According to rev-vdW-DF2, atomic H on CO-precovered Ir(211) (9.1 CO/nm²) (1.09 nm² cell) has a shortest interfacial H–Ir bond, adsorbate H to surface Ir of 1.77 Å.